[optB88-vdW on rev-vdW-DF2 geometries] bare (110) surface of RuO₂, ordered monolayer of the alcohol C12H26O (R-OH → RO* + H*, R = dodecyl, H* on a surface anion), molecules packed at 5.1 per nm², 2 to a cell (remark: not checked against measurements; r2SCAN+rVV10's magnetism here may be an artefact; noisy by about 0.05 eV): φ (uncoated substrate) = 5.75 eV